Σ7 (111) twist grain boundary in fluorite NiSi2
functional: r²SCAN
d_min(Ni-Ni): 3.61 angstrom
shortest Ni–Si interatomic distance: 2.19 angstrom
d_min(Si-Si): 2.33 angstrom

(103) twinning boundary in the MnP-type phase of NiSi
functional: r²SCAN
remark: a lower structure may exist
d_min(Ni-Ni): 2.53 angstrom
shortest Ni–Si interatomic distance: 2.22 angstrom
d_min(Si-Si): 2.33 angstrom